DFT results

transition-state theory on rev-vdW-DF2//r²SCAN+rVV10 predicts that the reaction [C4H9S]* + HfI4 → I* + [C4H9S]HfI3 at a full inhibitor layer of butanethiol (bound by BuSH + OH* → C4H9S* + H2O; 3.3 per nm²) on a-HfO<sub>2</sub> (6.7 OH/nm²) (1.19 nm² supercell, gas pressure 10 Pa) (remark: not checked against measurements; from a constrained structure, not a true saddle; in the adsorbed product the ligand only bridges to the surface; one patch of a glass that a learned potential made; with estimated vibrations) has a log10 of the rate constant of the reverse reaction in s⁻¹ at 250 °C of 9.1.
transition-state theory on rev-vdW-DF2//r²SCAN+rVV10 gives the reaction Hf(NMe2)4 → C8H23HfN4* + H* (by C-H scission; Hf(NMe2)4 = tetrakis(dimethylamido)hafnium) at a full inhibitor layer of hexafluoroacetylacetone (enol) (bound by Hhfac → C5HO2F6* + ½ H2; 2.5 per nm²) on bare (0001) face of ruthenium (1.57 nm² supercell, gas pressure 10 Pa) (remark: not checked against measurements; a product has no bond to the surface, and might desorb; the inhibitors move aside, over an unknown barrier; with estimated vibrations) a log10 of the rate constant of the reverse reaction in s⁻¹ at 250 °C of 1.1.
transition-state theory on optB88-vdW//r²SCAN+rVV10 gives the reaction HfCp(NMe2)3 → C11H22HfN3* + H* (by C-H scission; HfCp(NMe2)3 = (cyclopentadienyl)tris(dimethylamido)hafnium) at a full inhibitor layer of ethanol (bound by EtOH → C2H5O* + ½ H2; 6.7 per nm²) on bare W(110) (1.48 nm² cell, gas at 10 Pa) (remark: not checked against measurements; a product has no bond to the surface, and might desorb; an unconfirmed saddle; with estimated vibrations) a log10 of the rate constant of the reverse reaction in s⁻¹ at 250 °C of -0.5.
transition-state theory on rev-vdW-DF2//r²SCAN+rVV10 gives the reaction MoO2(acac)2 → MoO(acac)2* + O* (MoO2(acac)2 = bis(acetylacetonato)dioxomolybdenum) at a full inhibitor layer of acetic acid (bound by AcOH → C2H3O* + O* + ½ H2; 3.9 per nm²) on bare Mo(110) (1.54 nm² cell, gas at 10 Pa) (remark: not checked against measurements; other bonds change too; with estimated vibrations) a log10 of the rate constant of the reverse reaction in s⁻¹ at 250 °C of 5.1.
transition-state theory on r²SCAN+rVV10 gives the reaction Mo(NMe2)4 → C8H23MoN4* + H* (by C-H scission, on the surface's metal atoms; Mo(NMe2)4 = tetrakis(dimethylamido)molybdenum) on bare TiN(100) (1.16 nm² cell, gas at 10 Pa) (remark: this method missed its lab check on sticking probabilities; crowded by its periodic images; other bonds change too; the path was followed in a higher electronic state) a log10 of the rate constant of the reverse reaction in s⁻¹ at 250 °C of 6.6.
transition-state theory on ωB97M-V//r²SCAN+rVV10 gives the reaction O-H* + GeH4 → O-GeH3* + H2 on amorphous SiO2 with 4.1 OH per nm² (1.45 nm² cell, gas at 10 Pa) (remark: r2SCAN+rVV10 missed its lab check on sticking probabilities; one patch of a glass that a learned potential made; the slab has a lower form) a log10 of the rate constant of the reverse reaction in s⁻¹ at 250 °C of -6.7 and a log10 of the reactive sticking coefficient at 250 °C of -17.4.
transition-state theory on HSE06-D3(BJ)//r²SCAN+rVV10 gives the reaction C3H9OSi* + H2 → C3H10OSi + H* at a full inhibitor layer of chlorotrimethylsilane (bound by SiMe3Cl + H* → SiC3H9* + HCl; 2.7 per nm²) on a-Al<sub>2</sub>O<sub>3</sub> (7.2 OH/nm²) (1.11 nm² supercell, gas pressure 10 Pa) (remark: r2SCAN+rVV10 missed its lab check on layers' densities and losses; one patch of a glass that a learned potential made; other bonds change too; the slab has a lower form) a log10 of the rate constant of the reverse reaction in s⁻¹ at 250 °C of 7.3, an E<sub>A</sub> (Arrhenius) for volatile product desorption at 250 °C of 1.22 eV and a log10 k in s⁻¹ for the product desorption step at 250 °C of 6.7.
transition-state theory on rev-vdW-DF2//r²SCAN+rVV10 predicts that the reaction Hf(NMe2)4 → C8H23HfN4* + H* (by C-H scission; Hf(NMe2)4 = tetrakis(dimethylamido)hafnium) at a full inhibitor layer of 1,3-dimethylimidazol-2-ylidene (bound by IMe → C5H7N2* + ½ H2; 3.4 per nm²) on bare (111) face of copper (1.48 nm² supercell, gas pressure 10 Pa) (remark: not checked against measurements; a product has no bond to the surface, and might desorb; its electronic state is in doubt; the inhibitors move aside, over an unknown barrier; with estimated vibrations) has a log10 of the rate constant of the reverse reaction in s⁻¹ at 250 °C of 5.5.